First-principles data

optPBE-vdW run on GaNbO4 [I-4, No. 82] finished: computed energy gap = 4.59 eV
HSE06 hybrid DFT run on ZrS2 [C2/m, No. 12] finished: computed energy gap = 1.80 eV [expt.: ZrS2 (phase not stated): band gap = 1.68 eV (indirect)]